Simulation summary

## one excess Sn atom in organosilicate low-k dielectric (SiCOH) with 1/4 of bridges as CH₂, q = 0, cell-to-cell mean
DFT (r2SCAN) results
remark: the glass is a bond-switching model
Q_Bader(Sn) at the initial minimum of the migration path: 0.97 e
initial-state total magnetic moment for migration: 0 Bohr magnetons
nearest-neighbor distance of Sn in the initial state of migration: 1.78 Å
elastic strain energy of the glass network at the start of migration: 4.68 eV

## Mo [Im-3m], Sn on Mo's site at the coherent twin boundary on (112)
DFT (r2SCAN) results
tin Bader net charge at the nearest site to the fault plane: -0.24 e
nearest-neighbor distance of Sn on the site nearest the fault plane: 2.801 Å
Q_Bader(Sn), far from the fault: -0.22 e
Sn nearest-neighbour distance far from the fault plane: 2.801 Å
ΔV_rel at a site remote from the fault plane: 4.0 Å^3

## surface-fluorinated rutile SnO₂(110) (4.7 F_t and 4.7 F_br per nm²), surface Sn atom (bonded to F and 5 O; 1.9 Å below the surface's top heavy atom; one of 6 alike)
r2SCAN on r2SCAN+rVV10 geometries results
Bader charge on Sn in the ground state: 2.61 e
final-state Bader charge of Sn, including the core-hole charge: 2.95 e

## wurtzite ZnO [P63mc], N on O's site next to Sn on Zn's site, charge +1, atom: Sn with 1 N at 1.97 Å and 3 O at 2.00 to 2.02 Å, part of the defect
DFT (r2SCAN) results
ground-state Bader charge of Sn: 2.18 e